Formula  Symmetry  Theory  Theoretical minimum vertical gap between the valence and conduction bands [eV]
Re₃SnSbAs₅  Cmce  r2SCAN+rVV10  0.82